Computed values

Pd₂Ni₂TiZr₂As₄ [Pm, monoclinic] by r²SCAN => ρλ along the worst axis 190 ×10⁻¹⁶ Ω m²
YCoGa [Pnma] by r²SCAN => ρλ along the worst axis 37.0 ×10⁻¹⁶ Ω m²
Zn₂Pt₄Zr₃ [C2/m, monoclinic] by r²SCAN => ρλ along the worst axis 23.0 ×10⁻¹⁶ Ω m²
Sn₂InBa₈ [Immm, orthorhombic] by r²SCAN => ρλ along the worst axis 182 ×10⁻¹⁶ Ω m², degree of spin polarization of the current 25 %
BiSc₆As₂S₃ [C2/m, monoclinic] by r²SCAN => ρλ along the worst axis 31.1 ×10⁻¹⁶ Ω m²
Zn₂PdZr₂ [P4/mbm, tetragonal] by r²SCAN => ρλ along the worst axis 30.1 ×10⁻¹⁶ Ω m²
Bi₇Pd₁₂Ba₂ [P-3, trigonal] by r²SCAN => ρλ along the worst axis 30.5 ×10⁻¹⁶ Ω m²
epsilon1-Cu3Ge [Pmmn] by r²SCAN => ρλ along the worst axis 11.6 ×10⁻¹⁶ Ω m²